DFT results

SiBr4 in I-42m, at 4 GPa by GW (G0W0@PBEsol) → calculated band-gap energy 6.07 eV
PbMg3TeSSe2 in Cm by HSEsol → calculated band-gap energy 2.41 eV